First-principles data

Calculations on Al2CS [P3m1] (-0.8% biaxial strain in the (11-20) plane) with SCAN yield an average electron effective mass of 0.38 m₀. With SCAN, we obtain for InScO₃ [R32, rhombohedral] an average electron effective mass of 0.36 m₀. With PBEsol, we obtain for a sheet of W2Se3S (+0.5% biaxial strain in its plane) an average electron effective mass of 0.37 m₀. In experiments on SiO2 (amorphous), the electron mass is 0.5 m_e (film, tunnelling effective mass, thermally grown thin oxide, Fowler-Nordheim tunnelling). With PBE+D3(BJ), we obtain for SiO2 [Pna21] (+1.2% uniaxial strain along [001]) an average electron effective mass of 0.53 m₀. Calculations on Y₂GaAl₂N₅ [R3m, rhombohedral] with PBEsol yield an average electron effective mass of 0.23 m₀. Calculations on rock-salt RbBr [Fm-3m] (+3% biaxial strain in the (110) plane) with PBEsol yield an average electron effective mass of 0.37 m₀. With PBE+D3(BJ), we obtain for In4SeS3 [P3m1] an average electron effective mass of 0.12 m₀. With PBEsol, we obtain for Al₂B₂N₃As [Pmm2, orthorhombic] (6 GPa) an average electron effective mass of 0.18 m₀.